{"compound": "In3Ir2NiMg3", "space_group": "P-62m, no. 189", "method": "r2SCAN", "reflectance (λ = 450 nm) [%]": 47, "reflectance (λ = 550 nm) [%]": 57, "reflectance (λ = 633 nm) [%]": 62, "reflectance (λ = 650 nm) [%]": 63}
{"compound": "In3Pt2La", "space_group": "P6/mmm, no. 191", "method": "r2SCAN", "reflectance (λ = 450 nm) [%]": 42, "reflectance (λ = 550 nm) [%]": 49, "reflectance (λ = 633 nm) [%]": 57, "reflectance (λ = 650 nm) [%]": 57}
{"compound": "AlNi3Y3", "space_group": "Cmcm, no. 63", "method": "r2SCAN", "reflectance (λ = 450 nm) [%]": 53, "reflectance (λ = 550 nm) [%]": 55, "reflectance (λ = 633 nm) [%]": 55, "reflectance (λ = 650 nm) [%]": 56}
{"compound": "Fe6MnCr", "space_group": "R-3m, no. 166", "method": "r2SCAN", "reflectance (λ = 450 nm) [%]": 57, "reflectance (λ = 550 nm) [%]": 59, "reflectance (λ = 633 nm) [%]": 61, "reflectance (λ = 650 nm) [%]": 60}
{"compound": "RuMn4Mo", "space_group": "F-43m, no. 216", "method": "r2SCAN", "reflectance (λ = 450 nm) [%]": 61, "reflectance (λ = 550 nm) [%]": 58, "reflectance (λ = 633 nm) [%]": 59, "reflectance (λ = 650 nm) [%]": 59}
{"compound": "La3SbN", "space_group": "P4/mbm, no. 127", "method": "r2SCAN+rVV10", "reflectance (λ = 450 nm) [%]": 32, "reflectance (λ = 550 nm) [%]": 16, "reflectance (λ = 633 nm) [%]": 43, "reflectance (λ = 650 nm) [%]": 47}
{"compound": "NbPbS2", "space_group": "P63/mmc, no. 194", "method": "r2SCAN", "reflectance (λ = 450 nm) [%]": 42, "reflectance (λ = 550 nm) [%]": 40, "reflectance (λ = 633 nm) [%]": 37, "reflectance (λ = 650 nm) [%]": 36}
{"compound": "Rh6PrGe4", "space_group": "P-6m2, no. 187", "method": "r2SCAN", "reflectance (λ = 450 nm) [%]": 52, "reflectance (λ = 550 nm) [%]": 51, "reflectance (λ = 633 nm) [%]": 55, "reflectance (λ = 650 nm) [%]": 56}
{"compound": "IrRh2RuLa6", "space_group": "R3, no. 146", "method": "r2SCAN", "reflectance (λ = 450 nm) [%]": 51, "reflectance (λ = 550 nm) [%]": 49, "reflectance (λ = 633 nm) [%]": 50, "reflectance (λ = 650 nm) [%]": 51}
{"compound": "Ca3RuC4", "space_group": "C2/m", "method": "r2SCAN", "reflectance (λ = 450 nm) [%]": 39, "reflectance (λ = 550 nm) [%]": 39, "reflectance (λ = 633 nm) [%]": 39, "reflectance (λ = 650 nm) [%]": 40}
{"compound": "ZrSc3O6", "space_group": "P21/m, no. 11", "method": "r2SCAN", "reflectance (λ = 450 nm) [%]": 8, "reflectance (λ = 550 nm) [%]": 17, "reflectance (λ = 633 nm) [%]": 19, "reflectance (λ = 650 nm) [%]": 20}
{"compound": "La5In2Ga", "space_group": "Pbam", "method": "r2SCAN", "reflectance (λ = 450 nm) [%]": 57, "reflectance (λ = 550 nm) [%]": 60, "reflectance (λ = 633 nm) [%]": 60, "reflectance (λ = 650 nm) [%]": 59}
{"compound": "AlPdCaSi2", "space_group": "I-4m2, no. 119", "method": "r2SCAN", "reflectance (λ = 450 nm) [%]": 47, "reflectance (λ = 550 nm) [%]": 43, "reflectance (λ = 633 nm) [%]": 45, "reflectance (λ = 650 nm) [%]": 45}
{"compound": "CdEu3O", "space_group": "Pm-3m, no. 221", "method": "r2SCAN+rVV10", "reflectance (λ = 450 nm) [%]": 41, "reflectance (λ = 550 nm) [%]": 41, "reflectance (λ = 633 nm) [%]": 40, "reflectance (λ = 650 nm) [%]": 40}
{"compound": "GaAu8Cu6", "space_group": "R-3, no. 148", "method": "r2SCAN", "reflectance (λ = 450 nm) [%]": 57, "reflectance (λ = 550 nm) [%]": 65, "reflectance (λ = 633 nm) [%]": 78, "reflectance (λ = 650 nm) [%]": 80}
{"compound": "AlAgPdMg", "space_group": "F-43m, no. 216", "method": "r2SCAN", "reflectance (λ = 450 nm) [%]": 40, "reflectance (λ = 550 nm) [%]": 46, "reflectance (λ = 633 nm) [%]": 86, "reflectance (λ = 650 nm) [%]": 89}
{"compound": "LaMgCu2Zn", "space_group": "I-4m2", "method": "r2SCAN", "reflectance (λ = 450 nm) [%]": 52, "reflectance (λ = 550 nm) [%]": 66, "reflectance (λ = 633 nm) [%]": 61, "reflectance (λ = 650 nm) [%]": 61}
{"compound": "OsFeTlO6", "space_group": "P312, no. 149", "method": "r2SCAN+U", "reflectance (λ = 450 nm) [%]": 28, "reflectance (λ = 550 nm) [%]": 30, "reflectance (λ = 633 nm) [%]": 28, "reflectance (λ = 650 nm) [%]": 29}
{"compound": "GaIr5Hf2B2", "space_group": "P4/mbm, no. 127", "method": "r2SCAN", "reflectance (λ = 450 nm) [%]": 45, "reflectance (λ = 550 nm) [%]": 46, "reflectance (λ = 633 nm) [%]": 49, "reflectance (λ = 650 nm) [%]": 51}
{"compound": "Cu3ZrMg", "space_group": "Cmcm, no. 63", "method": "r2SCAN", "reflectance (λ = 450 nm) [%]": 64, "reflectance (λ = 550 nm) [%]": 63, "reflectance (λ = 633 nm) [%]": 68, "reflectance (λ = 650 nm) [%]": 69}
{"compound": "Sn3Pt2PdLa2Ca", "space_group": "Amm2, no. 38", "method": "r2SCAN", "reflectance (λ = 450 nm) [%]": 47, "reflectance (λ = 550 nm) [%]": 50, "reflectance (λ = 633 nm) [%]": 56, "reflectance (λ = 650 nm) [%]": 58}
{"compound": "BaAg5In", "space_group": "I-4m2", "method": "r2SCAN", "reflectance (λ = 450 nm) [%]": 57, "reflectance (λ = 550 nm) [%]": 63, "reflectance (λ = 633 nm) [%]": 72, "reflectance (λ = 650 nm) [%]": 73}
{"compound": "TiHfSc", "space_group": "P-6m2, no. 187", "method": "r2SCAN", "reflectance (λ = 450 nm) [%]": 55, "reflectance (λ = 550 nm) [%]": 57, "reflectance (λ = 633 nm) [%]": 54, "reflectance (λ = 650 nm) [%]": 53}
{"compound": "Ga2AgY5", "space_group": "I4/mcm, no. 140", "method": "r2SCAN", "reflectance (λ = 450 nm) [%]": 38, "reflectance (λ = 550 nm) [%]": 53, "reflectance (λ = 633 nm) [%]": 63, "reflectance (λ = 650 nm) [%]": 64}